First-principles data

ωB97X-D3(BJ) run on gaseous Te(OH)(OiPr)⁻, doublet, anion of: hydroxo(isopropoxo)tellurium finished: smallest tellurium–oxygen internuclear separation (central atom to ligand) = 2.135 Å, longest Te–O distance from the central atom to a ligand = 2.157 Å, O–Te–O angle = 170 degrees